Calculated properties

Crystal & Space group & System & Theory & Theoretical VBM–CBM gap [eV] \\
\hline
Hf$_{2}$Al & I4/mcm & (100)-oriented surface, 13.5 Å thick film & HSE & 0.00 \\